| Formula | Symmetry | Theory | Result |
|---|---|---|---|
| rubidium gold plutonium telluride RbAuPuTe3 | #63 | HSE06 | theoretical band-gap energy 0.00 eV |
| Cd2Cs2AsP | #99 | r2SCAN+rVV10 shifted to the HSE06 gap | long-wavelength refractive index 2.87; electronic contribution to the dielectric constant 8.21; index of refraction n for 589 nm light 3.30; optical anisotropy Δn in the long-wavelength limit 0.229; birefringence at a wavelength of 589 nm 0.281; E_onset (direct absorption, α = 1/μm) 1.56 eV |